Formula; Symmetry; Theory; Formation energy per atom [eV per atom]
triclinic F11 Mn5 O1; P1; r²SCAN+U; -2.71
orthorhombic Gd2 In1 Ni2; Cmmm; r²SCAN; -0.48
trigonal Hg1 P1 Sb1; P3m1; optB86b-vdW; 0.11
orthorhombic As1 Cu1 Ge1 S1; Pca2_1; r²SCAN; -0.24
tetragonal Ge1 Sc4 Te4; P4_1; r²SCAN+rVV10; -1.34
trigonal I1 O6 Sc1 Sr1; P-31c; r²SCAN; -2.09
orthorhombic Li1 Nd1 O6 Ti2; Pmc2_1; r²SCAN; -3.33
tetragonal Al1 Mg1 Sn1; I4/mmm; r²SCAN; 0.03